Calculated properties

DFT (PBEsol) predicts that a sheet of PbSb2Te4 has a hole mass (harmonic mean over directions) of 0.247 m_e.
DFT (r2SCAN) predicts that K₂SnGeCl₆ in Pm (+0.75% biaxial strain in the (100) plane) (remark: doubtful) has a hole mass (harmonic mean over directions) of 0.976 m_e.
DFT (PBE) predicts that ordered Sc₀.₅In₀.₅N in R3̄m (+3% uniaxial strain along [1-100]) has a hole mass (harmonic mean over directions) of 0.423 m_e, an energy relative to the unstrained cell of 9.269 meV/atom and a uniaxial stress, positive in tension of 7.973 GPa.
PBE+U predicts that delafossite ScCuO2 in R-3m (+2.25% shear strain between [11-20] and [1-100]) (remark: doubtful) has a hole mass (harmonic mean over directions) of 1.051 m_e.
DFT (r2SCAN) predicts that Pb2TiSnO6 in P4/mmm has a hole mass (harmonic mean over directions) of 0.542 m_e.
DFT (PBEsol) predicts that Mg₃ZnS₂Se₂ in P3m1 (on the lattice of Cd3ZnS2Se2) has a hole mass (harmonic mean over directions) of 0.547 m_e.
DFT (PBE) predicts that ordered Ga₀.₅Al₀.₅P in P3m1 (-1.5% uniaxial strain along [11-20]) has a hole mass (harmonic mean over directions) of 0.313 m_e, an energy relative to the unstrained cell of 2.001 meV/atom and a uniaxial stress, positive in tension of -2.001 GPa.
DFT (PBEsol) gives Hf₂SnO₆ in P3̄m1 a hole mass (harmonic mean over directions) of 0.979 m_e.
DFT (PBEsol) predicts that CdMg2ZnO4 in Pm (+2.25% shear strain between [010] and [001]) has a hole mass (harmonic mean over directions) of 1.020 m_e, an energy relative to the unstrained cell of 0.681 meV/atom and a shear stress of 0.751 GPa.
DFT (PBEsol) gives PbFCl-type SrFBr (remark: doubtful) a hole mass (harmonic mean over directions) of 1.099 m_e.
DFT (PBEsol) gives PbHg₂SeTe₂ in Imm2 (remark: doubtful) a hole mass (harmonic mean over directions) of 0.308 m_e.
DFT-LDA gives BPO₄ in I222 (-1.5% uniaxial strain along [100]) (remark: doubtful) a hole mass (harmonic mean over directions) of 3.247 m_e.
DFT (PBEsol) predicts that InAl2P3 in P3m1 has a hole mass (harmonic mean over directions) of 0.350 m_e.
DFT (PBE) gives CdAgPO₄ in Cmcm (remark: doubtful) a hole mass (harmonic mean over directions) of 1.596 m_e.
DFT (r2SCAN) gives LaBi₃O₈ in Cm (+4.5% biaxial strain in the (100) plane, other dimensions held) (remark: doubtful) a hole mass (harmonic mean over directions) of 2.737 m_e and an energy relative to the unstrained cell of 36.60 meV/atom.
vdW-DF-cx gives Mg₃Cd₃Zn₂S₈ in C2/m (at 3 GPa) a hole mass (harmonic mean over directions) of 0.526 m_e.
TASK gives MoSTe in R3m a hole mass (harmonic mean over directions) of 0.764 m_e.
DFT (PBEsol) gives Li₂Co₃TaO₈ in R3̄m (-1% uniaxial strain along [0001]) a hole mass (harmonic mean over directions) of 2.807 m_e, an energy relative to the unstrained cell of 0.691 meV/atom and a uniaxial stress, positive in tension of -2.035 GPa.
DFT (PBEsol) predicts that CaZn₃O₄ in Amm2 (-2% biaxial strain in the (010) plane) has a hole mass (harmonic mean over directions) of 0.754 m_e, an energy relative to the unstrained cell of 6.559 meV/atom and a mean in-plane stress, positive in tension of -3.802 GPa.
DFT (PBE) gives InYO3 in P3m1 (remark: doubtful) a hole mass (harmonic mean over directions) of 0.921 m_e.
PBEsol+D3 gives In4TeSe2S in P3m1 (remark: doubtful: the gap is so narrow that the bands may be inverted) a hole mass (harmonic mean over directions) of 0.077 m_e.
DFT (PBE) gives InAl2BN4 in P3m1 a hole mass (harmonic mean over directions) of 0.705 m_e.
DFT (PBEsol) gives MgCdSSe in R3m (+2.25% uniaxial strain along [11-20], other dimensions held) a hole mass (harmonic mean over directions) of 0.405 m_e, an energy relative to the unstrained cell of 2.948 meV/atom and a uniaxial stress, positive in tension of 1.799 GPa.
SCAN predicts that Pb₂Sn₄SSe₅ in Cm (remark: doubtful: the gap is so narrow that the bands may be inverted) has a hole mass (harmonic mean over directions) of 0.132 m_e.